With r2SCAN+D3(BJ)-ATM, we obtain for monoclinic Li₂YSbTe₄ [P2/m] a direction-averaged hole mass m_h (harmonic mean) of 0.237 m_e. With GGA-PBEsol, we obtain for Rb2AuBr [Fm-3m] a direction-averaged hole mass m_h (harmonic mean) of 0.907 m_e, a Hill shear modulus of 9.77 GPa, an E_Hill of 24.36 GPa, an elastic stiffness constant C11 of 31.73 GPa and an elastic stiffness constant C12 of 8.19 GPa.